Simulation summary

| compound | system | functional | remark | result |
|---|---|---|---|---|
| gaseous Zr(SH)4 | name: tetrakis(sulfanyl)zirconium | G0W0@ωB97X-D3(BJ)//ωB97X-D3(BJ) | not checked against measurements | E_B of occupied level 1 (numbered from the HOMO, degenerate levels grouped) 10.0 eV; E_B of occupied level 2 (numbered from the HOMO, degenerate levels grouped) 10.4 eV; E_B of occupied level 3 (numbered from the HOMO, degenerate levels grouped) 10.7 eV; E_B of occupied level 4 (numbered from the HOMO, degenerate levels grouped) 11.1 eV; E_B of occupied level 5 (numbered from the HOMO, degenerate levels grouped) 11.6 eV; E_B of occupied level 6 (numbered from the HOMO, degenerate levels grouped) 14.2 eV |
| gaseous Pt(OH)(dmap) | name: (1-dimethylamino-2-propoxo)(hydroxo)platinum | G0W0@ωB97X-D3(BJ)//ωB97X-D3(BJ) | not checked against measurements | E_B of occupied level 1 (numbered from the HOMO, degenerate levels grouped) 7.8 eV; E_B of occupied level 2 (numbered from the HOMO, degenerate levels grouped) 8.2 eV; E_B of occupied level 3 (numbered from the HOMO, degenerate levels grouped) 8.7 eV; E_B of occupied level 4 (numbered from the HOMO, degenerate levels grouped) 10.1 eV; E_B of occupied level 5 (numbered from the HOMO, degenerate levels grouped) 10.5 eV; E_B of occupied level 6 (numbered from the HOMO, degenerate levels grouped) 10.9 eV |
| gaseous SiCpMe3 | name: (cyclopentadienyl)trimethylsilane | G0W0@ωB97X-D3(BJ)//ωB97X-D3(BJ) | - | E_B of occupied level 1 (numbered from the HOMO, degenerate levels grouped) 8.3 eV; E_B of occupied level 2 (numbered from the HOMO, degenerate levels grouped) 9.6 eV; E_B of occupied level 3 (numbered from the HOMO, degenerate levels grouped) 10.9 eV; E_B of occupied level 4 (numbered from the HOMO, degenerate levels grouped) 11.9 eV; E_B of occupied level 5 (numbered from the HOMO, degenerate levels grouped) 12.7 eV; E_B of occupied level 6 (numbered from the HOMO, degenerate levels grouped) 13.4 eV |
| gaseous Sb(vinyl) | name: vinylantimony | G0W0@ωB97X-D3(BJ)//ωB97X-D3(BJ) | not checked against measurements | E_B of occupied level 1 (numbered from the HOMO, degenerate levels grouped) 8.0 eV; E_B of occupied level 2 (numbered from the HOMO, degenerate levels grouped) 8.4 eV; E_B of occupied level 3 (numbered from the HOMO, degenerate levels grouped) 10.1 eV; E_B of occupied level 4 (numbered from the HOMO, degenerate levels grouped) 10.5 eV; E_B of occupied level 5 (numbered from the HOMO, degenerate levels grouped) 10.9 eV; E_B of occupied level 6 (numbered from the HOMO, degenerate levels grouped) 13.8 eV |
| gaseous InCl2(OtBu) | name: (tert-butoxo)dichloroindium | G0W0@ωB97X-D3(BJ)//ωB97X-D3(BJ) | - | E_B of occupied level 1 (numbered from the HOMO, degenerate levels grouped) 10.5 eV |
| gaseous Mo(acac)3 | name: tris(acetylacetonato)molybdenum | G0W0@ωB97X-D3(BJ)//ωB97X-D3(BJ) | not checked against measurements | E_B of occupied level 1 (numbered from the HOMO, degenerate levels grouped) 6.6 eV; E_B of occupied level 2 (numbered from the HOMO, degenerate levels grouped) 6.9 eV; E_B of occupied level 3 (numbered from the HOMO, degenerate levels grouped) 8.4 eV; E_B of occupied level 4 (numbered from the HOMO, degenerate levels grouped) 8.7 eV; E_B of occupied level 5 (numbered from the HOMO, degenerate levels grouped) 9.5 eV; E_B of occupied level 6 (numbered from the HOMO, degenerate levels grouped) 9.9 eV |
| gaseous V(O)H3 | name: trihydridooxovanadium | G0W0@ωB97X-D3(BJ)//ωB97X-D3(BJ) | not checked against measurements | E_B of occupied level 1 (numbered from the HOMO, degenerate levels grouped) 12.0 eV; E_B of occupied level 2 (numbered from the HOMO, degenerate levels grouped) 12.6 eV; E_B of occupied level 3 (numbered from the HOMO, degenerate levels grouped) 13.8 eV; E_B of occupied level 4 (numbered from the HOMO, degenerate levels grouped) 14.0 eV; E_B of occupied level 5 (numbered from the HOMO, degenerate levels grouped) 29.1 eV |
| gaseous SiH3(OAc) | name: (acetato)silane | G0W0@ωB97X-D3(BJ)//ωB97X-D3(BJ) | - | E_B of occupied level 1 (numbered from the HOMO, degenerate levels grouped) 11.0 eV; E_B of occupied level 2 (numbered from the HOMO, degenerate levels grouped) 12.0 eV; E_B of occupied level 3 (numbered from the HOMO, degenerate levels grouped) 12.6 eV; E_B of occupied level 4 (numbered from the HOMO, degenerate levels grouped) 13.0 eV; E_B of occupied level 5 (numbered from the HOMO, degenerate levels grouped) 13.5 eV; E_B of occupied level 6 (numbered from the HOMO, degenerate levels grouped) 14.5 eV |